Q: What does optB88-vdW give for rhombohedral BeHg3Te3S (space group R3m)?
A: The formation energy referenced to the P-43m phases of BeHg3Te4 and BeHg3S4 is 13.23 meV per atom.

Task: estimate the HSE result for orthorhombic BeHg3Te2S2 (space group Cmm2) (remark: doubtful: the cell and its end members may not have kept one structure).
Answer: formation energy referenced to the P-43m phases of BeHg3Te4 and BeHg3S4 33.31 meV per atom